DFT results

Calculations on Li2Ba2Pb7(P4O13)2(P2O7)2 [P-1] with r2SCAN meta-GGA yield a number of 5p electrons per barium atom in filled states of 6.0, a VBM-referenced center of mass of the occupied Ba 5p partial DOS of -10.09 eV, a number of 6s electrons per lead atom in filled states of 1.9, a VBM-referenced center of mass of the occupied Pb 6s partial DOS of -4.83 eV, a number of 6p electrons per lead atom in filled states of 0.8 and a VBM-referenced center of mass of the occupied Pb 6p partial DOS of -3.54 eV. With r2SCAN+U shifted to the HSE06 gap, we obtain for Cs2U3(HPO3)4(PO4)2 [C2/m] a RI at 589 nm (21° from the c axis) of 1.65, a refractive index n at 12° from [100] (λ = 589 nm) of 1.68 and a refractive index at 589 nm for light polarized along b of 1.69. With r2SCAN+U+rVV10, we obtain for BiMn2I8 [C2/m] a ⟨q_Bader⟩(Bi) of 1.19 e, a ⟨q_Bader⟩(Mn) of 1.15 e and a ⟨q_Bader⟩(I) of -0.44 e. With r2SCAN+U, we obtain for Cr(Se2O5)(HSeO3) [P21/c] a mean Cr Bader volume of 7.7 Å³, a mean H Bader volume of 1.4 Å³, a mean Se Bader volume of 15.9 Å³ and a mean O Bader volume of 15.0 Å³.